Formula	Symmetry	System	Functional	Remark	Result
MoZr2Ge2	P4/mbm	Hf replacing Zr (Hf_{Zr}), 1 in 12	GGA-PBEsol	-	density of states within about 0.4 eV of the Fermi level 0.382 states/eV per atom
CrScO4	I4_1/amd	Mn replacing Cr (Mn_{Cr}), 1 in 6	HSE12	-	density of states within about 0.4 eV of the Fermi level 0.000 states/eV per atom; net spin moment of the cell 7 μB; largest spin moment on one atom 1.671 μB
Ir2ErSi2	I4/mmm	-	r2SCAN+SOC	doubtful	density of states within about 0.4 eV of the Fermi level 0.653 states/eV per atom
In6P2As3Sb	P3m1	Sn replacing P (Sn_{P}) (site 1 of 2), 1 in 6	r2SCAN-L	-	density of states within about 0.4 eV of the Fermi level 0.454 states/eV per atom
ZnFeLa2O6	R-3	-	r²SCAN	-	density of states within about 0.4 eV of the Fermi level 0.150 states/eV per atom; spin polarisation near the Fermi level 96.69 %; largest spin moment on one atom 3.442 μB
HfVS4	P-3m1	-	r2SCAN+D3(BJ)	-	density of states within about 0.4 eV of the Fermi level 0.394 states/eV per atom; spin polarisation near the Fermi level 88.49 %; largest spin moment on one atom 1.358 μB
Pd6BaSi4	P-6m2	Ga replacing Si (Ga_{Si}) (8-fold site), 1 in 12	HSE	-	density of states within about 0.4 eV of the Fermi level 0.312 states/eV per atom
AgCuNiSn	Ama2	Pd substituting for Cu, 1 in 8	vdW-DF-cx	-	density of states within about 0.4 eV of the Fermi level 0.450 states/eV per atom